| crystal | space group | system | theory | result |
|---|---|---|---|---|
| tri-alpha-PbO2-type zinc tantalate | - | - | r2SCANh | high-frequency dielectric constant ε∞ 4.43; frequency of the lowest Γ-point optical mode 57 1/cm; highest zone-centre phonon wavenumber with the longitudinal-optical (LO) correction 910 1/cm |
| BaTiOF4 | C2 | - | r2SCANh | net magnetization 0.00 μB/atom |
| Lu2SbTe | R-3m | spin-orbit: if heavy | the Boltzmann equation for a metal (on r2SCAN's electron-phonon coupling, with PBEsol's spin-orbit correction) | electron-phonon resistivity ρe-ph at T = 300 K 21.22 μΩ-cm; r2SCAN electron-phonon resistivity at 300 K in the lowest-resistivity direction, including any SOC correction 20.39 μΩ-cm; resistivity anisotropy ρ_max/ρ_min (r2SCAN, with any spin-orbit correction) 1.13; electronic mean free path ℓ at T = 300 K from r²SCAN, with any spin–orbit coupling correction included 8.8 nm; τ_Drude (300 K, r2SCAN, SOC-corrected where applicable) 10.6 fs; r2SCAN square-wire resistivity ρ (w = 8 nm, T = 300 K, any SOC correction included) 44.0 μΩ-cm |
| ZnIn2O2F4 | P42/mnm | - | HSE06 hybrid DFT | calculated minimum vertical gap between the valence and conduction bands 3.63 eV |
| Ta2PbC (tantalum lead carbide) | P63/mmc | (0001) surface plane | r2SCAN meta-GGA | E_surf 1.09 J m-2 |
| AlVO4 (aluminum orthovanadate) | C2/m | - | r2SCAN+U | bulk modulus 177 GPa |
| Li4RuSi | P4/nmm | - | r2SCAN meta-GGA | volume per atom 15.5 A^3/atom |
| BaGa2O4 (barium gallate) | P-31m | (0001) surface plane | r2SCAN meta-GGA | ionization potential 4.76 eV |
| Mn2In2O7 (manganese indium oxide) | Fd-3m | temperature: 300, grain: 50 | Boltzmann equation in PET-OMat, on a structure that the potential relaxed and DFT didn't | proportion of lattice thermal conductivity due to interband phonon tunnelling at 300 K (Boltzmann transport, machine-learned interatomic potential) 25.18 %; relative weight of the four-phonon channel in the scattering of phonons that carry heat, from MLIP-based Boltzmann transport at 300 K 17.3 %; phonon mean free path at which the normalized cumulative κL reaches 0.5 (BTE with an MLFF, T = 300 K) 12.3 nm; lattice thermal conductivity κa at 300 K (Boltzmann transport, ML potential) 3.18 W m⁻¹ K⁻¹; κL along b at 300 K (BTE, MLIP) 3.18 W m⁻¹ K⁻¹; c-axis phonon thermal conductivity κph at T = 300 K (Boltzmann transport equation, MLFF) 3.18 W m⁻¹ K⁻¹ |
| V4CP3 | P63/mmc | spin-orbit: if heavy | isotropic Eliashberg theory in r2SCAN | Tc from the isotropic Eliashberg equations using r2SCAN with any SOC correction applied 0.0 K |
| Pt2HfO6 (platinum hafnium oxide) | Pnnm | temperature: 300 | r2SCAN meta-GGA | lattice thermal conductivity along the most conductive direction at 300 K (BTE, r2SCAN) 48.41 W m⁻¹ K⁻¹; isotope-pure κph at T = 300 K, averaged over directions (BTE, r2SCAN) 30.23 W m⁻¹ K⁻¹; proportion of heat-carrying phonon scattering due to four-phonon interactions in an r2SCAN BTE calculation at 300 K 3.2 %; phonon mean free path at 50% cumulative lattice thermal conductivity at 300 K (BTE, r2SCAN) 108.5 nm; lattice thermal conductivity κa at 300 K from r2SCAN BTE calculations 18.67 W m⁻¹ K⁻¹; b-axis κl at T = 300 K obtained by solving the BTE with the r²SCAN functional 22.96 W m⁻¹ K⁻¹ |
| Ni3Ge (nickel germanide) | Pmmn | - | r2SCAN meta-GGA | volume per atom 11.0 A^3/atom |
| Ge2Se | Cmmm | - | HSE06 hybrid DFT | calculated minimum vertical gap between the valence and conduction bands 0.24 eV; ρ_calc 4.67 g/cm^3; energy relative to the most stable decomposition products 41 meV per atom |
| LuAgMgTe3 (lutetium silver magnesium telluride) | R3m | - | strained cells' stresses (r2SCAN) | longitudinal elastic stiffness given to AMSET 63 GPa |
| MgB7 (magnesium heptaboride) | Imma | - | r2SCAN+rVV10 | bulk modulus 192 GPa |
| CuAuAl2Te4 (copper gold aluminum telluride) | I-42m | temperature: 300 | r2SCAN meta-GGA | lattice thermal conductivity along the most conductive direction at 300 K (BTE, r2SCAN) 1.27 W m⁻¹ K⁻¹; isotope-pure κph at T = 300 K, averaged over directions (BTE, r2SCAN) 1.11 W m⁻¹ K⁻¹; proportion of heat-carrying phonon scattering due to four-phonon interactions in an r2SCAN BTE calculation at 300 K 24.0 %; phonon mean free path at 50% cumulative lattice thermal conductivity at 300 K (BTE, r2SCAN) 7.6 nm; lattice thermal conductivity κa at 300 K from r2SCAN BTE calculations 1.27 W m⁻¹ K⁻¹; b-axis κl at T = 300 K obtained by solving the BTE with the r²SCAN functional 1.27 W m⁻¹ K⁻¹ |